When the hafnium(110) surface [Fm3̄m] (slab thickness = 9.4 Å) is calculated with DFT (PBEsol), the DOS within ~0.2 eV of EF is 1.302 states/eV per atom. We ran DFT (PBEsol) on WMo3C4 [Imm2] and found that its DOS within ~0.2 eV of EF is 0.194 states/eV per atom, its modulus of rigidity (Hill average) is 268.5 GPa and its VRH Young's modulus is 652.6 GPa.